Calculated properties

crystal & symmetry & system & theory & remark & hole conductivity effective mass (directional harmonic mean) [mₑ] & expt. \\
\hline
AgSeO3 & P21/m & - & DFT-PBEsol & doubtful & 2.834 & - \\
rhombohedral ScY$_3$O$_6$ & R3 & +1.6% uniaxial strain along [0001] & DFT-HSE06 & doubtful & 2.347 & - \\
rhombohedral CuInS$_2$ & R$\bar{3}$m & - & DFT-HSE06 & doubtful & 0.667 & CuInS2 (roquesite, I-42d): hole mass 1.3 m_e (Hall effect) \\
Bi2Te3 & R-3c & - & DFT-PBEsol & - & 0.708 & Bi2Te3 (R-3m): hole mass 0.21 m_e (300 K) \\